Simulation summary

formula & symmetry & method & result \\
\hline
cubic Rb$_2$PrPuO$_6$ & Fm$\bar{3}$m & r2SCAN & electron density of states mass 18 m_e; effective density of conduction states at 300 K 1.9e+21 per cm³; distance to the next conduction band of its spin 0.00 eV; hole mass 4.1 m_e; hole density of states mass 25 m_e; effective density of valence states at 300 K 3.2e+21 per cm³ \\
triclinic As3Co2NaO10 & P-1, triclinic & r2SCAN+U & electron density of states mass 0.43 m_e; effective density of conduction states at 300 K 7.1e+18 per cm³; distance to the next conduction band of its spin 0.80 eV; hole mass 38 m_e; hole density of states mass 11 m_e; effective density of valence states at 300 K 9.3e+20 per cm³ \\
AgPbCl3 & Cm & r2SCAN+rVV10 & electron density of states mass 2.1 m_e; effective density of conduction states at 300 K 7.5e+19 per cm³; distance to the next conduction band 0.25 eV; hole mass 1.3 m_e; hole density of states mass 5.1 m_e; effective density of valence states at 300 K 2.9e+20 per cm³ \\
CoSO4 & P3121 & r2SCAN+U & electron density of states mass 19 m_e; effective density of conduction states at 300 K 2e+21 per cm³; distance to the next conduction band of its spin 0.02 eV; hole mass 41 m_e; hole density of states mass 18 m_e; effective density of valence states at 300 K 1.8e+21 per cm³ \\
rhombohedral Cs$_2$NaAlH$_6$ & R$\bar{3}$m & r2SCAN & electron density of states mass 0.41 m_e; effective density of conduction states at 300 K 6.6e+18 per cm³; distance to the next conduction band 1.38 eV; hole mass 1.9 m_e; hole density of states mass 4.2 m_e; effective density of valence states at 300 K 2.2e+20 per cm³ \\
rhombohedral Y$_3$RhO$_6$ & R$\bar{3}$ & r2SCAN & electron density of states mass 7.9 m_e; effective density of conduction states at 300 K 5.6e+20 per cm³; distance to the next conduction band 0.00 eV; hole mass 6.3 m_e; hole density of states mass 11 m_e; effective density of valence states at 300 K 9.8e+20 per cm³ \\
SnGeO3 & R-3 & r2SCAN+rVV10 & electron density of states mass 3.6 m_e; effective density of conduction states at 300 K 1.7e+20 per cm³; distance to the next conduction band 1.14 eV; hole mass 0.52 m_e; hole density of states mass 0.53 m_e; effective density of valence states at 300 K 9.6e+18 per cm³ \\
monoclinic Ba$_3$PdAl$_{10}$O$_{20}$ & C2/m & r2SCAN & electron density of states mass 19 m_e; effective density of conduction states at 300 K 2.1e+21 per cm³; distance to the next conduction band 0.20 eV; hole mass 4.0 m_e; hole density of states mass 6.1 m_e; effective density of valence states at 300 K 3.8e+20 per cm³ \\
monoclinic KBiGeS$_4$ & P2$_1$/c & r2SCAN+rVV10 & electron density of states mass 0.90 m_e; effective density of conduction states at 300 K 2.1e+19 per cm³; distance to the next conduction band 0.00 eV; hole mass 2.3 m_e; hole density of states mass 5.6 m_e; effective density of valence states at 300 K 3.3e+20 per cm³ \\
orthorhombic PmScS$_3$ & Pnma & r2SCAN & electron density of states mass 4.9 m_e; effective density of conduction states at 300 K 2.7e+20 per cm³; distance to the next conduction band 0.00 eV; hole mass 0.66 m_e; hole density of states mass 0.84 m_e; effective density of valence states at 300 K 1.9e+19 per cm³ \\
Nd2MoO6 & I41/acd & r2SCAN & electron density of states mass 5.2 m_e; effective density of conduction states at 300 K 3e+20 per cm³; distance to the next conduction band 0.00 eV; hole mass 2.4 m_e; hole density of states mass 9.6 m_e; effective density of valence states at 300 K 7.5e+20 per cm³ \\
cubic Cs$_4$PbGe$_3$Cl$_{12}$ & Im$\bar{3}$m & r2SCAN+rVV10 & electron density of states mass 0.97 m_e; effective density of conduction states at 300 K 2.4e+19 per cm³; distance to the next conduction band 0.00 eV; hole mass 0.12 m_e; hole density of states mass 0.12 m_e; effective density of valence states at 300 K 1e+18 per cm³ \\